First-principles data

## a shorted capacitor of polar (Pca21) ZrO2 (001) between W(110) electrodes, 8 cation planes thick, bcc W strained to fit the film, abrupt single-domain model, polarization counted from cubic fluorite, with 1/2 F added for each outermost cation at its top interface, polarized away from the top interface, at the interface that the polarization points away from
r²SCAN+rVV10 results
remark: not checked against measurements
number of contacts per unit area between film O and electrode W atoms: 17.5 per nm²
min. contact length (film O to electrode W): 1.98 Å
average O–W contact length (O in the film, W in the electrode): 2.16 Å
number of contacts per unit area between film F and electrode W atoms: 5.0 per nm²
min. contact length (film F to electrode W): 2.30 Å
average F–W contact length (F in the film, W in the electrode): 2.34 Å